CoGa₃ (101) [P4₂/mnm, tetragonal], without spin polarization by r2SCAN -> surface energy per unit area 1.20 J/m^2